formula; symmetry; theory; E_f [eV atom⁻¹]
Co2PbZr2; Cmmm; DFT (r2SCAN); -0.3
BaZn; Pm-3m; DFT (r2SCAN); -0.2
Cs4FeO3; P-1; r2SCAN+U; -1.4
tantalum ditelluride; P63mc; vdW-DF3-opt2; -0.3
Ta5W3; P4/mmm; DFT (r2SCAN); -0.1
T2-Al2C2Mg; -; DFT (r2SCAN); -0.2
CuInMnSe3; P-4; r2SCAN+rVV10; -0.7
HfI2S2; C2/m; r2SCAN+D4; -1.1